MoOCl3(ads) → MoCl3(ads) + O(ads) on tetragonal MoSi2(110) (Mo/Si termination) by harmonic transition-state theory on RPBE//rev-vdW-DF2 (remark: no saddle, as the path falls straight to the products) => log10 k_fwd (s⁻¹) at 200 °C 5.3, log10 k_fwd (s⁻¹) at 300 °C 6.6, log10 k_fwd (s⁻¹) at 400 °C 7.5, log10 k_b (s⁻¹ per site, unit coverages) at 300 °C 8.0, log10 of the reactive uptake coefficient per gas-surface collision at T = 300 °C 0.0
F atom transfer from adsorbed CF3CCHC(CF3)O to the Al-terminated θ-CuAl2(001) surface, leaving CF3CCHC(CF2)O* by harmonic transition-state theory on r2SCAN+rVV10//rev-vdW-DF2 (remark: the same calculation in rev-vdW-DF2 missed its lab check on barriers; the surface itself rearranges) => log10 k_fwd (s⁻¹) at 200 °C 8.7, log10 k_fwd (s⁻¹) at 300 °C 9.5, log10 k_fwd (s⁻¹) at 400 °C 10.1
HCO(a) → CH(a) + O(a) on the Ir(111) surface with a preadsorbed oxygen density of 7.8 atoms/nm², 1.03 nm² surface supercell by harmonic transition-state theory on r2SCAN+rVV10//rev-vdW-DF2 (remark: the same calculation in rev-vdW-DF2 missed its lab check on clean surfaces' barriers) => log10 k_fwd (s⁻¹) at 200 °C -7.2, log10 k_fwd (s⁻¹) at 300 °C -3.6, log10 k_fwd (s⁻¹) at 400 °C -1.1, log10 k_b (s⁻¹ per site, unit coverages) at 300 °C 3.5
reaction Ta(N(CH3)2)(NH3)* → Ta(N(CH3)2)* + NH3* on N-terminated ε-TaN(10-11) by harmonic transition-state theory on optB88-vdW//rev-vdW-DF2 (remark: the same calculation in rev-vdW-DF2 missed its lab check on barriers) => log10 k_fwd (s⁻¹) at 200 °C 4.6, log10 k_fwd (s⁻¹) at 300 °C 6.0, log10 k_fwd (s⁻¹) at 400 °C 6.9, log10 k_b (s⁻¹ per site, unit coverages) at 300 °C 3.0
reaction Ti(N(CH3)2)2(CH3)Cl* → Ti(N(CH3)2)2Cl* + CH3* on Al-terminated γ-TiAl(110) by harmonic transition-state theory on RPBE//rev-vdW-DF2 => log10 k_fwd (s⁻¹) at 200 °C 9.2, log10 k_fwd (s⁻¹) at 300 °C 10.0, log10 k_fwd (s⁻¹) at 400 °C 10.5, log10 k_b (s⁻¹ per site, unit coverages) at 300 °C 3.4
the reaction Ni(dmap)2* → Ni(dmap)* + dmap* on Ni(111), dmap: 1-dimethylamino-2-propoxide by harmonic transition-state theory on optB88-vdW//rev-vdW-DF2 (remark: the same calculation in rev-vdW-DF2 missed its lab check on barriers; DFT didn't follow the whole path) => log10 k_fwd (s⁻¹) at 200 °C 4.2, log10 k_fwd (s⁻¹) at 300 °C 5.8, log10 k_fwd (s⁻¹) at 400 °C 6.8, log10 k_b (s⁻¹ per site, unit coverages) at 300 °C 2.4, log10 of the reactive uptake coefficient per gas-surface collision at T = 300 °C 0.0
splitting of chemisorbed CH2NH into adsorbed CH2N and a hydrogen adatom on Si-terminated NbSi2(10-12) by harmonic transition-state theory on RPBE//rev-vdW-DF2 (remark: the surface itself rearranges) => log10 k_fwd (s⁻¹) at 200 °C 4.4, log10 k_fwd (s⁻¹) at 300 °C 6.0, log10 k_fwd (s⁻¹) at 400 °C 7.1, log10 k_b (s⁻¹ per site, unit coverages) at 300 °C 2.7, log10 of the reactive uptake coefficient per gas-surface collision at T = 300 °C -2.7
C2H5* → CH3CH* + H* on Mo(321) by harmonic transition-state theory on r2SCAN+rVV10//rev-vdW-DF2 (remark: the same calculation in rev-vdW-DF2 missed its lab check on barriers) => log10 k_fwd (s⁻¹) at 200 °C 5.2, log10 k_fwd (s⁻¹) at 300 °C 6.5, log10 k_fwd (s⁻¹) at 400 °C 7.4, log10 k_b (s⁻¹ per site, unit coverages) at 300 °C 4.4
the reaction CHNH2* → CNH2* + H* on Al/Sc-terminated Al3Sc(111) by harmonic transition-state theory on rev-vdW-DF2 (remark: this method missed its lab check on barriers) => log10 k_fwd (s⁻¹) at 200 °C 1.4, log10 k_fwd (s⁻¹) at 300 °C 3.6, log10 k_fwd (s⁻¹) at 400 °C 5.1, log10 k_b (s⁻¹ per site, unit coverages) at 300 °C 6.7
the reaction Ru(chd)(CO)3* → Ru(chd)(CO)2* + CO* on Ru(10-15), chd: 1,3-cyclohexadiene by harmonic transition-state theory on rev-vdW-DF2 (remark: this method missed its lab check on barriers; it probably has a faster way to split) => log10 k_fwd (s⁻¹) at 200 °C 12.4, log10 k_fwd (s⁻¹) at 300 °C 12.5, log10 k_fwd (s⁻¹) at 400 °C 12.6, log10 k_b (s⁻¹ per site, unit coverages) at 300 °C -4.2, log10 of the reactive uptake coefficient per gas-surface collision at T = 300 °C 0.0
reaction chain-C6* → CCCCC* + C* on Si-terminated C54-TiSi2(111), chain-C6: a chain of bare carbon atoms by harmonic transition-state theory on r2SCAN+rVV10//rev-vdW-DF2 (remark: the same calculation in rev-vdW-DF2 missed its lab check on barriers; the surface itself rearranges) => log10 k_fwd (s⁻¹) at 200 °C -0.6, log10 k_fwd (s⁻¹) at 300 °C 1.9, log10 k_fwd (s⁻¹) at 400 °C 3.7, log10 k_b (s⁻¹ per site, unit coverages) at 300 °C -0.9
reaction Ti(CH3CH(CH3)O)4(NH2)* → Ti(CH3CH(CH3)OH)(CH3CH(CH3)O)3(NH)* on N/Ti-terminated TiN(100) by harmonic transition-state theory on optB88-vdW//rev-vdW-DF2 (remark: the same calculation in rev-vdW-DF2 missed its lab check on barriers) => log10 k_fwd (s⁻¹) at 200 °C -3.1, log10 k_fwd (s⁻¹) at 300 °C -0.2, log10 k_fwd (s⁻¹) at 400 °C 1.8, log10(k_rev/s⁻¹) at 300 °C 10.8